DFT results

the gas-phase reaction Mo(OtBu)6 + NH3 → Mo(NH2)(OtBu)5 + tBuOH was studied in transition-state theory on PBE0-D3(BJ) (remark: not checked against measurements; the barrier from the reactants' complex may be much higher), where its log10 of the rate per molecule in s⁻¹ under 100 Pa of the co-reactant (200 °C) equals -20.9, its log10 of the rate per molecule in s⁻¹ under 100 Pa of the co-reactant (300 °C) equals -17.1 and its log10 of the rate per molecule in s⁻¹ under 100 Pa of the co-reactant (400 °C) equals -14.4.
the gas-phase reaction Ru(EtCp)(dmpd) + H2 → Ru(EtCp)H + Hdmpd (dmpd: 2,4-dimethylpentadienyl) was studied in transition-state theory on ωB97M-V//PBE0-D3(BJ) (remark: not checked against measurements; the saddle lies below the separated products; unsure, as CCSD(T) disagrees; oxidative addition wasn't searched), where its log10 of the rate per molecule in s⁻¹ under 100 Pa of the co-reactant (200 °C) equals -17.2, its log10 of the rate per molecule in s⁻¹ under 100 Pa of the co-reactant (300 °C) equals -13.5 and its log10 of the rate per molecule in s⁻¹ under 100 Pa of the co-reactant (400 °C) equals -10.9.
Within transition-state theory on ωB97M-V//PBE0-D3(BJ), the gas-phase reaction Mo(MeCp)(CO)2(NO) + NH3 → Mo(NH2)(CO)2(NO) + MeCpH (remark: not checked against measurements; the saddle lies below the separated products; the barrier from the reactants' complex may be much higher) is found to have a log10 of the rate per molecule in s⁻¹ under 100 Pa of the co-reactant (200 °C) of -16.2, a log10 of the rate per molecule in s⁻¹ under 100 Pa of the co-reactant (300 °C) of -13.0 and a log10 of the rate per molecule in s⁻¹ under 100 Pa of the co-reactant (400 °C) of -10.7.
the gas-phase reaction PdCp(allyl) + NH3 → PdCp(NH2) + propene was studied in transition-state theory on ωB97M-V//PBE0-D3(BJ) (remark: not checked against measurements; the saddle lies below the separated products; a ground state's spin is unsure; the barrier from the reactants' complex may be much higher), where its log10 of the rate per molecule in s⁻¹ under 100 Pa of the co-reactant (200 °C) equals -9.6, its log10 of the rate per molecule in s⁻¹ under 100 Pa of the co-reactant (300 °C) equals -7.5 and its log10 of the rate per molecule in s⁻¹ under 100 Pa of the co-reactant (400 °C) equals -6.0.